DFT results

| compound | symmetry | system | method | remark | result |
|---|---|---|---|---|---|
| Na8 Sb1 Se7 | P-6m2 | dopants close together | HISS | - | theoretical occupied-unoccupied gap 0.693 eV; cell spin magnetic moment 2 μB; largest local spin magnetic moment μ_spin 0.392 μB |
| ordered PbSe0.5Te0.5 | C2/m | Al substitutional on Pb (site 2 of 2), 1 in every 18 substituted | DFT-r2SCAN | - | theoretical occupied-unoccupied gap 0.000 eV |
| laitakarite (Bi4Se3) | R-3m | O substitutional on Se (3-fold site), 1 in every 12 substituted | r²SCAN+D3(BJ) | - | theoretical occupied-unoccupied gap 0.000 eV |
| Sn2BiSb3Te8 | Cm | neutral Te vacancy (site 5 of 8), 42-atom cell | DFT-HSE06 | - | theoretical occupied-unoccupied gap 0.123 eV |
| Ba2LaNbO6 | C2/m | Zn substituting for Nb, 1 in 4 | r²SCAN+rVV10 | - | theoretical occupied-unoccupied gap 0.000 eV |
| copper metasilicate | Pmma | - | DFT-HSE06 | not the ground state | theoretical occupied-unoccupied gap 3.732 eV; largest local spin magnetic moment μ_spin 0.755 μB |
| Fr1 Rb2 Ta1 Te4 | I-42m | neutral Ta vacancy defect, 32-atom supercell | DFT-PBEsol | - | theoretical occupied-unoccupied gap 0.335 eV |
| As1 Fr1 Zn1 | P63/mmc | neutral As antisite on the Zn site, 24-atom supercell | r²SCAN+D3(BJ)-ATM | doubtful: the moment doesn't fit the electron count, so bands are partly filled on this k-mesh | theoretical occupied-unoccupied gap 0.000 eV |